Simulation summary

a-GeS2, one Kr atom, guest at the saddle point, in the migration bottleneck of one glass model, centred 2.36 Å from the nearest atom before gas insertion, tightest contact Kr to S 3.19 Å by r2SCAN+rVV10 (remark: a learned potential made the glass; what the saddle joins is unconfirmed; the barrier is only a lower bound for its path) -> ω_harm of the guest (highest mode, fixed host) 120 cm-1, 2nd highest harmonic frequency from the guest-only partial Hessian 60 cm-1